## monoclinic ZrO₂ (P2₁/c), Mn-for-Zr substitution (MnZr), in its lowest form at each charge
DD-r2SCAN results
remark: the supercell may bias an open shell's anisotropy; not checked against measurements
dE_f/dε_∥ ((001) biaxial strain, tension positive, charge state -1, EF = E_VBM): 27 meV/%
strain sensitivity of the charged-state formation energy at the VBM, q = -1, uniaxial tensile stress along [100], signed per unit tensile strain: -39 meV/%

## beta-Si₃N₄, Pt-for-Si substitution (PtSi), in its lowest form at each charge
DD-r2SCAN results
remark: the supercell may bias an open shell's anisotropy; not checked against measurements
dE_f/dε_∥ ((001) biaxial strain, tension positive, charge state -1, EF = E_VBM): -172 meV/%
lowest slope of formation energy vs. tensile strain among defect orientations, uniaxial stress along [100], charge -1, Fermi level at the valence band maximum: -221 meV/%
maximum strain derivative of the defect formation energy over orientations, uniaxial tension along [100], charge state -1, Fermi level at the VBM: 48 meV/%

## monoclinic HfO₂ (P2₁/c), C-F pair (CO–FO), in its lowest form at each charge
HSE06 hybrid DFT results
remark: the supercell may bias an open shell's anisotropy; not checked against measurements
dE_f/dε_∥ ((001) biaxial strain, tension positive, charge state +2, EF = E_VBM): -63 meV/%
strain sensitivity of the charged-state formation energy at the VBM, q = +2, uniaxial tensile stress along [100], signed per unit tensile strain: 15 meV/%

## alpha-quartz SiO₂, Ga-for-Si substitution (GaSi), in its lowest form at each charge
HSE06 hybrid DFT results
remark: the supercell may bias an open shell's anisotropy; not checked against measurements
dE_f/dε_∥ ((001) biaxial strain, tension positive, charge state +1, EF = E_VBM): -43 meV/%
lowest slope of formation energy vs. tensile strain among defect orientations, uniaxial stress along [100], charge +1, Fermi level at the valence band maximum: -32 meV/%
maximum strain derivative of the defect formation energy over orientations, uniaxial tension along [100], charge state +1, Fermi level at the VBM: -6 meV/%

## HfZrO₄ (Pc), vacancy-H pair (Va_O–Hᵢ), an ordered alloy, in its lowest form at each charge
r2SCAN meta-GGA results
remark: the supercell may bias an open shell's anisotropy; not checked against measurements
dE_f/dε_∥ ((001) biaxial strain, tension positive, charge state -2, EF = E_VBM): 78 meV/%
strain sensitivity of the charged-state formation energy at the VBM, q = -2, uniaxial tensile stress along [100], signed per unit tensile strain: 55 meV/%

## cubic Sc₂O₃ (Ia3̄), F-for-O substitution (FO), in its lowest form at each charge
r2SCAN meta-GGA results
remark: the supercell may bias an open shell's anisotropy; not checked against measurements
lowest (most negative or least positive) strain derivative of the formation energy among defect orientations, (001) biaxial tension, q = 0: -54 meV/%
(dE_f/dε_∥)_max over orientations, (001) biaxial strain, tension positive, q = 0: -39 meV/%
minimum ∂E_form/∂ε over orientations, uniaxial tension along [110] with lateral relaxation, charge state 0: -26 meV/%
highest slope of formation energy vs. tensile strain among defect orientations, uniaxial stress along [110], charge 0: -7 meV/%

## hexagonal La₂O₃ (P3̄m1), Al-for-La substitution (AlLa), in its lowest form at each charge
HSE06 hybrid DFT results
remark: the supercell may bias an open shell's anisotropy; unreliable, as a carrier is only weakly bound; not checked against measurements
dE_f/dε_∥ ((001) biaxial strain, tension positive, charge state -1, EF = E_VBM): 148 meV/%
lowest slope of formation energy vs. tensile strain among defect orientations, uniaxial stress along [100], charge -1, Fermi level at the valence band maximum: 13 meV/%
maximum strain derivative of the defect formation energy over orientations, uniaxial tension along [100], charge state -1, Fermi level at the VBM: 31 meV/%

## InGaZnO4 (P2/m), Li on Zn's site next to W on In's site, with its cations ordered, in its lowest form at each charge
r2SCAN meta-GGA results
remark: the supercell may bias an open shell's anisotropy; not checked against measurements
rate of change of formation energy with (001) in-plane biaxial tensile strain at charge 0: 38 meV/%
strain derivative of the defect formation energy under uniaxial tension along [100], charge state 0: -8 meV/%

## bixbyite In₂O₃, Al-N pair (AlIn–NO), in its lowest form at each charge
HSE06 hybrid DFT results
remark: the supercell may bias an open shell's anisotropy; not checked against measurements
minimum dE_f/dε over defect orientations for biaxial tensile strain in the (001) plane, q = +2, EF at the VBM: -42 meV/%
largest (most positive) strain derivative of the formation energy among defect orientations, (001) biaxial tension, charge state +2, Fermi level at the valence band maximum: 130 meV/%
lowest slope of formation energy vs. tensile strain among defect orientations, uniaxial stress along [110], charge +2, Fermi level at the valence band maximum: -60 meV/%
maximum strain derivative of the defect formation energy over orientations, uniaxial tension along [110], charge state +2, Fermi level at the VBM: 67 meV/%

## HfSiO4 (I41/amd), B on Si's site next to a vacancy of O, in its lowest form at each charge
DD-r2SCAN results
remark: the supercell may bias an open shell's anisotropy; not checked against measurements
rate of change of formation energy with (001) in-plane biaxial tensile strain at charge 0: 70 meV/%
minimum ∂E_form/∂ε over orientations, uniaxial tension along [100] with lateral relaxation, charge state 0: 21 meV/%
highest slope of formation energy vs. tensile strain among defect orientations, uniaxial stress along [100], charge 0: 46 meV/%

## MgO (Fm-3m), N on O's site next to interstitial H, in its lowest form at each charge
HSE06 hybrid DFT results
remark: the supercell may bias an open shell's anisotropy; not checked against measurements
minimum dE_f/dε over defect orientations for biaxial tensile strain in the (001) plane, q = +1, EF at the VBM: -101 meV/%
largest (most positive) strain derivative of the formation energy among defect orientations, (001) biaxial tension, charge state +1, Fermi level at the valence band maximum: -88 meV/%
lowest slope of formation energy vs. tensile strain among defect orientations, uniaxial stress along [110], charge +1, Fermi level at the valence band maximum: -66 meV/%
maximum strain derivative of the defect formation energy over orientations, uniaxial tension along [110], charge state +1, Fermi level at the VBM: -20 meV/%

## alpha-Al2O3 (R-3c), Fe on Al's site, in its lowest form at each charge
r2SCAN meta-GGA results
remark: the supercell may bias an open shell's anisotropy; not checked against measurements
dE_f/dε_∥ ((001) biaxial strain, tension positive, charge state +1, EF = E_VBM): 68 meV/%
lowest slope of formation energy vs. tensile strain among defect orientations, uniaxial stress along [100], charge +1, Fermi level at the valence band maximum: 16 meV/%
maximum strain derivative of the defect formation energy over orientations, uniaxial tension along [100], charge state +1, Fermi level at the VBM: 29 meV/%

## rutile SnO2 (P42/mnm), Y on Sn's site, in its lowest form at each charge
HSEsol results
remark: the supercell may bias an open shell's anisotropy; not checked against measurements
rate of change of formation energy with (001) in-plane biaxial tensile strain at charge 0: -148 meV/%
strain derivative of the defect formation energy under uniaxial tension along [100], charge state 0: -29 meV/%

## rutile GeO₂ (P4₂/mnm), Ru-for-Ge substitution (RuGe), in its lowest form at each charge
HSE06 hybrid DFT results
remark: the supercell may bias an open shell's anisotropy; not checked against measurements
dE_f/dε_∥ ((001) biaxial strain, tension positive, charge state -1, EF = E_VBM): -66 meV/%
strain sensitivity of the charged-state formation energy at the VBM, q = -1, uniaxial tensile stress along [100], signed per unit tensile strain: -18 meV/%

## Si₂N₂O (Cmc2₁), Mn-for-Si substitution (MnSi), in its lowest form at each charge
r2SCAN meta-GGA results
remark: the supercell may bias an open shell's anisotropy; not checked against measurements
dE_f/dε_∥ ((001) biaxial strain, tension positive, charge state -1, EF = E_VBM): -180 meV/%
strain sensitivity of the charged-state formation energy at the VBM, q = -1, uniaxial tensile stress along [100], signed per unit tensile strain: -81 meV/%

## cubic Y₂O₃, Cl-for-O substitution (ClO), in its lowest form at each charge
HSE06 hybrid DFT results
remark: the supercell may bias an open shell's anisotropy; not checked against measurements
lowest (most negative or least positive) strain derivative of the formation energy among defect orientations, (001) biaxial tension, q = 0: -164 meV/%
(dE_f/dε_∥)_max over orientations, (001) biaxial strain, tension positive, q = 0: -95 meV/%
minimum ∂E_form/∂ε over orientations, uniaxial tension along [110] with lateral relaxation, charge state 0: -120 meV/%
highest slope of formation energy vs. tensile strain among defect orientations, uniaxial stress along [110], charge 0: -12 meV/%